Calculated properties

HSE predicts that the Cl_O-N_O complex in m-zirconium oxide (charge +1, spin 1/2, on the O site with 3 Zr at a mean 2.09 Å and the O site with 3 Zr at a mean 2.09 Å, about C1 symmetry) (remark: this charge is never the stable one) has a total spin population on the Cl atoms of 0.00 electrons, a total spin population on the N atoms of 0.86 electrons, a total spin population on the O atoms of 0.15 electrons and a total spin population on the Zr atoms of -0.01 electrons.